Q: What does r2SCAN give for barium strontium indium selenide (Ba₃Sr₂In₂Se₆) (No. 166)?
A: The ρ is 5.00 g cm⁻³, the E_hull (compound itself excluded from the hull) is 32 meV per atom and the atomisation energy per atom is 4.19 eV per atom.

Task: estimate the r2SCAN result for Zn₂Pt₂GeO₈ (No. 12).
Answer: ρ 8.21 g cm⁻³, E_hull (compound itself excluded from the hull) 88 meV per atom and atomisation energy per atom 4.29 eV per atom